{"formula": "HfN₂Sc", "sg": "R-3m", "case": "spin-orbit: if heavy", "xc": "the Boltzmann equation for a metal (r²SCAN, scaled by Ziman's formula, with PBEsol's spin-orbit correction)", "phonon contribution to the electrical resistivity at 77 K (Ziman formula) [μΩ cm]": 0.76}